According to MS-PBEl, Bi substituting for Si (site 4 of 5) in Si5C7 [Pmm2] (1 in 20) (remark: doubtful: it includes the strain energy of another functional's geometry) has a ΔE_sub of 6.91 eV.
According to optB86b-vdW, neutral antisite palladium on the indium sublattice (8-fold site) in MgPd₄In₃ [I4/mmm] (32-atom supercell) has a N(E) within ~0.4 eV of EF of 0.375 states/eV per atom.
According to PBEsol, a neutral hydrogen interstitial in CsH₄AlO₂F₄ [C2/c] (24-atom supercell) has a theoretical widest DOS gap near the Fermi level EF of 3.236 eV and a theoretical HOMO-LUMO energy gap ΔEHL of 3.236 eV.
At the r2SCAN+SOC level, Sr₉Al₈SnSi₁₈ [C2/m] (closely spaced dopants) shows a N(E) within ~0.4 eV of EF of 0.187 states/eV per atom.
According to HISS, Tl2ReCl2Br4 [C2/m] (remark: not the ground state) has a theoretical energy gap of 3.09 eV.
At the PBEsol+DMFT level, substitutional platinum on the titanium site in InCoTiS₃ [P2₁/m] (1-in-6 replacement) shows a max. long-lived d moment (PM state) of 0.628 μ_B and a largest unscreened (instantaneous) d-shell local moment of 1.540 μ_B.
At the PBEsol level, LaCuSTe [P2₁/c] shows a bulk modulus B0 of 69 GPa.
According to HSE06, Mg6Ag5Sn [Immm] has a N(E) within ~0.4 eV of EF of 0.232 states/eV per atom.
At the r2SCAN level, the neutral silicon vacancy (site 1 of 8) in Zr₃Ti₄NiSi₈ [Pm] (pure-element reservoirs, 32-atom supercell) shows a formation enthalpy of 2.92 eV.
According to HSE06, AgInSnSe₄ [Imma] has a D_calc of 5.974 g/cm3, a mean distance to the closest neighbouring atom of 2.655 angstrom, a lattice constant a of 8.030 angstrom, a unit cell dimension b of 8.025 angstrom, a cell length c of 11.34 angstrom and an average distance between Ag and its 4 nearest neighbours of 2.637 angstrom.
According to PET-OMat-S+D3(BJ) (machine-learned potential), K₂VCl₃F(010) [Immm] (slab thickness = 4.9 Å) (remark: not the ground state) has a surface energy of 0.35 J m-2.
At the PBEsol level, ordered Ge₀.₅Si₂.₅C(112̄0) [P3m1] (slab thickness = 5.0 Å) shows a surface energy of 0.95 J m-2.